{"formula": "ordered ZrSe1.5Te0.5", "sg": "Cm, No. 8", "xc": "rVV10", "density of states within about 0.4 eV of the Fermi level [states/eV per atom]": 0.211}
{"formula": "tetragonal GeP", "sg": "I4mm", "case": "neutral P interstitial, 32-atom cell, P-rich", "xc": "DFT-HSE06", "remark": "doubtful: it includes the strain energy of another functional's geometry", "formation energy [eV]": 2.67}
{"formula": "CoPt3", "sg": "R-3m, No. 166", "xc": "PBEsol+DMFT", "computed band gap [eV]": 0.00}
{"formula": "fluorite-type cobalt disilicide", "sg": "Fm-3m, No. 225", "xc": "v2-sregTM", "density of states within about 0.4 eV of the Fermi level [states/eV per atom]": 0.364}
{"formula": "In7GaAs6Sb2", "sg": "Pm, No. 6", "case": "neutral In monovacancy (site 2 of 7), relative to the pure elements, supercell of 32 atoms", "xc": "r2SCAN+D3(BJ)", "remark": "doubtful", "formation energy [eV]": 2.81}
{"formula": "Li3LaAt6", "sg": "C2, No. 5", "case": "neutral At monovacancy (site 3 of 3), 30 atoms per supercell", "xc": "TASK", "net spin moment of the cell [μB]": 0.999, "largest spin moment on one atom [μB]": 0.277}
{"formula": "CuHfNS", "sg": "R-3m", "case": "(11-20) surface, 5.4 Å film", "xc": "DFT-HSE06", "computed smallest direct gap [eV]": 1.906}
{"formula": "BaIrCu", "sg": "C2/m, No. 12", "xc": "DFT-PBEsol", "density of states within about 0.2 eV of the Fermi level [states/eV per atom]": 0.442, "shear modulus (Hill average) [GPa]": 25.69, "Young's modulus (Hill average) [GPa]": 68.10, "Poisson's ratio (Hill average)": 0.325, "longitudinal speed of sound in a polycrystal [km/s]": 3.281, "transverse speed of sound in a polycrystal [km/s]": 1.670}
{"formula": "AgCd2GaSe4", "sg": "Cm, No. 8", "case": "(010)-oriented surface, t_film = 6.3 Å", "xc": "PBEsol+D3(BJ)", "electron affinity [eV]": 3.96}
{"formula": "HfZrTi2S4Se4", "sg": "C2/m", "xc": "vdW-DF2", "remark": "doubtful: the cell and its end members may not have kept one structure", "energy of mixing from ZrTiS2Se2 and HfTiS2Se2 in the P2/m structure [meV/atom]": 0.195}
{"formula": "CdZn3Se3Te", "sg": "P3m1, No. 156", "xc": "PET-OMat-S (machine-learned potential)", "remark": "without LO-TO splitting", "highest zone-center phonon [cm-1]": 211}
{"formula": "Mg8Ga", "sg": "I4/mmm", "case": "(001) surface, 8.8 Å film", "xc": "DFT-HSE06", "remark": "doubtful", "density of states within about 0.2 eV of the Fermi level [states/eV per atom]": 0.425}